underdense amorphous InGaZnO4 of density 5.53 g/cm³, O atom (bonded to 3 In; 3.61 Å from the defect) at interstitial H (charge -1; as a hydroxyl; nearest metals Ga at 2.4 Å, Zn at 2.5 Å, Zn at 2.5 Å, Zn at 2.9 Å and Ga at 3.1 Å) / HSE06 on r²SCAN geometries (remark: such values missed their lab check; a learned potential made the glass; it may ionize in a larger cell; metals trap two of the electrons, and in HSE06 such forms are almost never as stable as charge +1; includes a lasting rearrangement of the glass) / NQCC C_Q for ¹⁷O 3.66 MHz
amorphous phase of In-Ga-Zn-O with 4:2:3 cation stoichiometry, O atom (bonded to 3 In and 1 Zn; 2.97 Å from the defect) at interstitial H (charge +1; as a hydroxyl; nearest metals Zn at 2.3 Å, Zn at 2.4 Å, Zn at 2.8 Å, In at 2.9 Å and Zn at 2.9 Å) / HSE06 on r²SCAN geometries (remark: such values missed their lab check; a learned potential made the glass) / NQCC C_Q for ¹⁷O 3.10 MHz